Computed values

Within r2SCAN+U, double perovskite La2NiO6Pt is found to have a m_e* of 1.90 m0.
Ga5Mg3 [Cmcm, orthorhombic] was studied in r2SCAN meta-GGA, where its formation energy per atom equals -0.13 eV per atom.
Within r2SCAN meta-GGA, Ni8P2Pd [P-1, triclinic] is found to have an ω_p of 2.82 eV, a root-mean-square Fermi velocity of 1.98 ×10⁵ m/s, a ρλ of 13.5 ×10⁻¹⁶ Ω m², a min. plasma freq. of 2.43 eV, a maximum plasma frequency of 3.06 eV and a best-axis ρλ of 11.4 ×10⁻¹⁶ Ω m².
Within r2SCAN meta-GGA, AgSc2Si3 [Fmmm, orthorhombic] is found to have an interband ε_2 averaged over 800–2500 nm of 30.
Ga6LaMg [Pmm2, orthorhombic] was studied in r2SCAN meta-GGA, where its ω_p equals 4.91 eV, its root-mean-square Fermi velocity equals 7.11 ×10⁵ m/s, its ρλ equals 15.6 ×10⁻¹⁶ Ω m², its min. plasma freq. equals 4.79 eV, its maximum plasma frequency equals 5.05 eV and its best-axis ρλ equals 14.6 ×10⁻¹⁶ Ω m².
Within r2SCAN meta-GGA, CaIn2Ir4Sn4 [I-42m, tetragonal] is found to have an atomic volume of 21.5 Å³/atom.
B6Co2IrY2 [Cmmm, orthorhombic] was studied in r2SCAN meta-GGA, where its elastic stiffness C11 equals 434 GPa, its elastic stiffness C12 equals 148 GPa, its elastic stiffness C13 equals 110 GPa, its elastic stiffness C22 equals 405 GPa, its elastic stiffness C23 equals 116 GPa and its elastic stiffness C33 equals 377 GPa.
Within r2SCAN meta-GGA, LaNi2Rh [R-3m, rhombohedral] is found to have an average net Bader charge per La atom of 1.31 e, an average net Bader charge per Ni atom of -0.32 e and an average net Bader charge per Rh atom of -0.66 e.
Within r2SCAN+rVV10, Br2Cl6Na3Re [C2/m, monoclinic] is found to have a net magnetization of 0.075 T and a spin polarization of the density of states at the Fermi level of 100 %.
Br7Cr3S [P3m1, trigonal] was studied in r2SCAN+U+rVV10, where its E above hull equals 24 meV/atom and its calculated density equals 4.54 g/cm3.
Within r2SCAN meta-GGA, Ca2Ge3Ir4Sc [P-4m2, tetragonal] is found to have a 450 nm reflectance of 47 %, a 550 nm reflectance of 47 %, a 633 nm reflectance of 47 % and a 650 nm reflectance of 46 %.
C10H10O5Pb [P-1] was studied in r2SCAN + SOC, where its energy separation of the spin-split valence bands equals 0.00 meV, its spin-splitting parameter α of the valence band equals 0.00 eV Å, its conduction band spin-splitting energy equals 0.00 meV and its conduction-band spin-splitting coefficient α equals 0.00 eV Å.